* T-phase (P42/nmc) Hf$_{0.5}$Zr$_{0.5}$O$_{2}$ (101) film with 6 layers of metal ions and vacuum on both sides, indexed on a 3.6 × 3.6 × 5.2 Å cell, Hf and Zr in alternate planes, bare, doped with 1 Ta for Hf and 1 N for O per 45 Å² cell, dopants in the second cation layer: one-shot HSE06 on r²SCAN+rVV10 orbitals and geometries (remark: not checked against measurements; the doped film is only metastable) solution energy, taking up monoclinic TaON and giving off monoclinic HfO$_{2}$ 0.104 eV per Ta
* S vacancy with 2 H atoms added near the interface between amorphous Al$_{2}$O$_{3}$ and monolayer MoS$_{2}$, 1.5 Å into the monolayer MoS2 from interface 1: r²SCAN+rVV10 (remark: one site in one model; not checked against measurements) ΔE of passivation with a H$_{2}$ molecular reference at E$_{F}$ = E$_{midgap}$(1L MoS$_{2}$), negative = exothermic -1.47 eV
* bare AlN(10$\bar{1}$0) surface, C atom (in C2H5; bonded to 2 H and C, and to Al of the surface) of the adsorbed product of the step ZnEt2 → ZnEt* + Et*, coverage 1.08 per nm²: r²SCAN ΔSCF on r²SCAN+rVV10 geometries (remark: its lab check passed, but had no case like this; the product may have lower forms) C 1s binding energy (referenced to the vacuum level of the adsorbate-free surface, calibrated to one measured line) 288.31 eV
* CHCH(CH)O* → CHCHO* + CH* on Ir(100): rev-vdW-DF2 stretched C–C distance of the dissociating bond in the transition state 2.03 Å, imaginary frequency of the transition state (magnitude, rigid slab) 502 cm-1, net atomic Bader charges summed over the adsorbate in the transition state -0.65 e, ZPVE correction to the forward barrier height -0.07 eV
* a shorted capacitor of wurtzite Al0.67Sc0.33N (0001) between W(110) electrodes, 8 cation planes thick, ordered alloy with zigzag chains of the rarer cation, bcc W strained to fit the film, abrupt single-domain model, with 2/3 N added for each outermost cation at its top interface, polarized toward the top interface, at the interface that the polarization points toward: r²SCAN+rVV10 (remark: not checked against measurements) interplanar distance from the film's interfacial cation layer to the nearest electrode plane 3.02 Å, corrugation of the electrode plane nearest the film 0.14 Å, Q$_{Bader}$/A of the electrode's nearer half 5.77 e/nm², avg. Bader charge, outermost film N -1.94 e, Δz$_{max}$ of the film's N beyond its outermost cations 1.77 Å
* amorphous In-Ga-Zn oxide (In:Ga:Zn = 1:3:2), hydroxyl's O at interstitial H (charge +1): HSE06 ΔSCF on r²SCAN geometries (remark: a learned potential made the glass; without the cell's charged background, about 0.2 eV higher per unit of positive charge; some sites include a lasting rearrangement of the glass) mean O 1s core-level binding-energy shift over 35 sites (relative to the O mean in the defect-free film) 1.45 eV, E$_{b}$(O 1s, lowest of 35 sites) − E$_{b}$(O 1s, defect-free film mean) 0.53 eV, O 1s core-level binding energy shift relative to the O average in the defect-free film (maximum over 35 sites) 2.35 eV, mean O 1s core-level binding-energy shift over the 3 sites bonded to 2 Ga (relative to the O mean in the defect-free film) 1.87 eV, O 1s core-level shift (CLS) from the mean O 1s binding energy of the defect-free film, averaged over the 5 sites with 1 Ga and 1 Zn nearest neighbours 1.40 eV, O 1s core-level shift (CLS) from the mean O 1s binding energy of the defect-free film, averaged over the 3 sites with 1 Ga and 2 Zn nearest neighbours 1.84 eV
* InP (indium monophosphide) (F$\bar{4}$3m), ordered alloy with Ge on 1 of 8 In sites, neutral In7GeP8 cell of symmetry F-43m, in tension along [111], other stresses relaxed: PBEsol (remark: not checked against measurements; earlier instabilities weren't tested) ideal tensile strength (first maximum of the true stress) 11.8 GPa, nominal tensile strain at the stress maximum 18.5 %, solute-induced relative change in the host's ideal strength in tension -6.1 %
* amorphous In-Zn oxide (In:Zn = 1:5), Zn atom (bonded to 4 O at 1.92 to 2.02 Å) (the higher in coupling of 2 such), defect-free, quenched sample 5: r²SCAN with semicore states (remark: such values missed their lab check; a learned potential made the glass) ⁶⁷Zn quadrupole coupling constant (C_Q) -15.9 MHz